At the r²SCAN+rVV10 level, Ga in place of Zr at the 180° domain wall on (010) in polar orthorhombic (Pca21) ZrO2 (with the tetragonal pattern reversed and the polar layers in register, which is locally Pbca, charge -1, defect at (0, 0, 0) of the non-polar parent's cell, one defect per 54 Å² of wall) shows a shortest bond length of Ga at its most favorable position at the domain wall of 1.94 Å, a Bader charge of Ga at its most stable site at the domain wall of 2.01 e, a minimum bond length at Ga in the domain where the defect is lowest in energy of 1.94 Å and a net Bader charge of Ga in the lower-energy domain of 2.01 e.